Calculated properties

We ran TASK on a Ga vacancy near the interface of Al2O3 on Ga-terminated GaAs(001) (3.2 Å into the GaAs from interface 1, the upper cation-terminated (001) face of GaAs against Al2O3, at a site bonded to 4 As) (remark: one site in one model; one charge is only metastable; includes a wider rearrangement of the stack; the defect moves or rebonds away from this site; not converged with the cell's size; the same calculation in HSE06 missed its lab check) and found that its thermodynamic charge-state transition energy (+2/+1) from the valence band top of GaAs is -0.19 eV.